Simulation summary

PBE0-D3(BJ)/SMD//B3LYP-D4 run on Ge–F bond cleavage in Ge(OH)3-F by H2O in aqueous solution, 3 further explicit waters, in pure water, associative path (remark: this method missed its lab check; in ωB97M-V/SMD it lies below a neighboring minimum, so is no barrier from that side) finished: ΔG‡(TS2, H transfer) measured from the separated reactants at 25 °C = 6.8 kJ/mol
ωB97M-V/C-PCM//B3LYP-D4 run on NH3-assisted Si-O hydrolysis step in aqueous etching of SiO2 (modeled by the Si(OSiH3)2F-OSiH3 cluster), 3 further explicit waters, etchant at 1 mol/L, associative path (remark: this method missed its lab check; in ωB97M-V/SMD it lies below a neighboring minimum, so is no barrier from that side) finished: free energy of the second transition state (2 hydrogen transfers) with respect to the isolated reactants at 25 °C = 58.6 kJ/mol, Gibbs energy ΔG at 25 °C of transition state 3 (silicon–oxygen bond cleavage accompanied by hydrogen transfer) referenced to infinitely separated reactants = 56.2 kJ/mol
PBE0-D3(BJ)/SMD//B3LYP-D4 run on acidic hydrolysis of [PH(O)2-F]⁻ at the P-F bond by H3O⁺(aq), 3 further explicit waters, etchant at 1 mol/L, associative path (remark: this method missed its lab check; in ωB97M-V/SMD it lies below a neighboring minimum, so is no barrier from that side; probably too high, as the hydronium must stay beside the bond) finished: ΔG‡(TS2, H transfer) measured from the separated reactants at 25 °C = 71.5 kJ/mol
ωB97M-V/SMD//B3LYP-D4 run on Si–H bond cleavage in the silicon cluster model SiH(SiH3)2-H by OH⁻ in aqueous solution, 2 further explicit waters, etchant at 1 mol/L, associative path (remark: this method missed its lab check; no saddle was found, so a constrained structure stands in for it) finished: ΔG_TS2 relative to the free reactants (Si-H breaking, T = 25 °C) = 62.2 kJ/mol